Q: What does band-to-band tunnelling in the simulated diode, from HSE06-matched PBE bands give for doped Al$_3$InP$_4$ (3e16 cm⁻³, 0.7 µm thick) (remark: an upper limit)?
A: The log10 of the tunnelling current at breakdown is -20 A/cm².

Q: What does r2SCAN meta-GGA give for ordered Li$_2$Mg$_{0.5}$Zn$_{0.5}$O$_2$ in P-3m1?
A: The density is 3.54 g/cm³ and the cohesive energy is 4.16 eV/atom.

Task: estimate the r2SCAN+rVV10 result for Th$_4$B (thorium boride) in Pm-3m.
Answer: net moment 0.0 μB per atom

Task: estimate the PBEsol result for the defect of charge +2 in silicon comprising 2 added Al, 1 added As and 1 missing Si (geometry 035300).
Answer: energy from the start 0.10 eV